Calculated properties

Formula; Case; Theory; Remark; Result
gaseous AlH(iPr)⁻; anion of: hydrido(isopropyl)aluminium; ωB97M-V//ωB97X-D3(BJ); -; multiplicity of the electronic ground state 1
gaseous In(NMe3)⁻; anion of: (trimethylamine)indium; ωB97M-V//ωB97X-D3(BJ); "more diffuse functions might bind the anion more; the ion is at best metastable"; multiplicity of the electronic ground state 3
gaseous HfCp2H⁺; cation of: bis(cyclopentadienyl)hydridohafnium; ωB97M-V//ωB97X-D3(BJ); -; multiplicity of the electronic ground state 1
gaseous Zr(OtBu)3⁻; anion of: tris(tert-butoxo)zirconium; ωB97M-V//ωB97X-D3(BJ); -; multiplicity of the electronic ground state 1
gaseous Te(SH)⁻; anion of: (sulfanyl)tellurium; ωB97M-V//ωB97X-D3(BJ); -; multiplicity of the electronic ground state 1
gaseous WO2I⁺; cation of: iododioxotungsten; ωB97M-V//ωB97X-D3(BJ); -; multiplicity of the electronic ground state 1
gaseous TaS⁺; cation of: tantalum monosulfide; ωB97M-V//ωB97X-D3(BJ); a ground state's spin is unsure; multiplicity of the electronic ground state 3
gaseous V(O)H⁻; anion of: hydridooxovanadium; ωB97M-V//ωB97X-D3(BJ); -; multiplicity of the electronic ground state 4
gaseous Ru(CO)4(PMe3); -; ωB97M-V//PBE0-D3(BJ); -; ground-state spin multiplicity (2S+1) 1
gaseous MoCl⁺; cation of: molybdenum monochloride; ωB97M-V//ωB97X-D3(BJ); -; multiplicity of the electronic ground state 5
gaseous Mo(NtBu)H2; name: (tert-butylimido)dihydridomolybdenum; ωB97M-V//ωB97X-D3(BJ); -; multiplicity of the electronic ground state 3
gaseous RhClBr; name: bromochlororhodium; ωB97M-V//ωB97X-D3(BJ); -; multiplicity of the electronic ground state 4
gaseous NiH⁺; cation of: nickel monohydride; ωB97M-V//ωB97X-D3(BJ); -; multiplicity of the electronic ground state 3
gaseous ZrCl2I⁻; anion of: dichloroiodozirconium; ωB97M-V//ωB97X-D3(BJ); a ground state's spin is unsure; multiplicity of the electronic ground state 3
gaseous WOBr3⁺; cation of: tribromooxotungsten; ωB97M-V//ωB97X-D3(BJ); -; multiplicity of the electronic ground state 1
gaseous Sn(NH2)⁻; anion of: amidotin; ωB97M-V//ωB97X-D3(BJ); -; multiplicity of the electronic ground state 3
gaseous CrF4⁻; anion of: chromium tetrafluoride; ωB97M-V//ωB97X-D3(BJ); -; multiplicity of the electronic ground state 4
gaseous RuMe(CO); name: carbonyl(methyl)ruthenium; ωB97M-V//ωB97X-D3(BJ); -; multiplicity of the electronic ground state 2
gaseous Mo(CO)4(NH3)⁻; anion of: amminetetracarbonylmolybdenum; ωB97M-V//ωB97X-D3(BJ); -; multiplicity of the electronic ground state 2
gaseous AsN; name: arsenic mononitride; ωB97M-V//ωB97X-D3(BJ); -; multiplicity of the electronic ground state 1
gaseous ZrH; name: zirconium monohydride; ωB97M-V//ωB97X-D3(BJ); a ground state's spin is unsure; multiplicity of the electronic ground state 4
gaseous MoCl(NMe2)⁻; anion of: chloro(dimethylamido)molybdenum; ωB97M-V//ωB97X-D3(BJ); a ground state's spin is unsure; multiplicity of the electronic ground state 6
gaseous CoCl2; -; ωB97M-V//ωB97X-D3(BJ); -; ground-state spin multiplicity (2S+1) 4
gaseous ZrH⁺; cation of: zirconium monohydride; ωB97M-V//ωB97X-D3(BJ); -; multiplicity of the electronic ground state 3